Calculated properties

Crystal, Space group, Case, Functional, Substitution energy E_sub [eV]
AlZnNO, Pmc2_1, "As_O defect, substitution level 1/8", r²SCAN, 7.48